First-principles data

1. C30H15IN9 (space group P1): r2SCAN+rVV10 electron occupation of the 1s subshell per hydrogen atom 0.7
2. CoPd4Pt3 (space group C2/m): r²SCAN electron occupation of the 3d subshell per cobalt atom 7.5, centroid of the occupied Co 3d PDOS (E_F = 0) -2.67 eV, electron occupation of the 4d subshell per palladium atom 9.3, centroid of the occupied Pd 4d PDOS (E_F = 0) -2.82 eV, electron occupation of the 5d subshell per platinum atom 9.0, centroid of the occupied Pt 5d PDOS (E_F = 0) -3.20 eV